First-principles data

Calculations on the Ba-Cu-Al compound BaCuAl in P4/nmm with r2SCAN+rVV10 yield an energy per unit area required to peel a layer from the bulk of 34.1 meV/Å^2, an exfoliation energy per atom of 100 meV per atom, a monolayer density of states at the Fermi level of 0.70 per eV per atom, a work function W of the 2D sheet of 2.18 eV and an out-of-plane distance between a layer's outermost nuclei of 5.68 Å.

With DFT-HSE06, we obtain for Al on Zr's site next to Ga on Hf's site in HfZrO4 in Pc (an ordered alloy) a metastable transition level ε(-1/-2) measured from the VBM of 1.10 eV and a metastable transition level ε(-1/-2) measured down from the CBM of 4.48 eV.

With DFT-r2SCAN, we obtain for CuAu-ordered copper aluminium disulphide (001) (a half-occupied layer of Cu termination above S, from the bulk band edges) a valence band maximum below the vacuum level of 4.77 eV.

With r2SCAN+rVV10 with HSE06 band edges, we obtain for Ta on Cd's site in wurtzite CdSe in P63mc (in the growth that favours it most) (remark: further charges may be stable) an E_form (EF at midgap) of 1.34 eV.